Crystal; Theory; Remark; Adiabatic ionization energy (the cation is rearranged) [eV]
gaseous CF3CFC(O)CF2CF3; ωB97M-V//ωB97X-D3(BJ); not checked against measurements; 9.65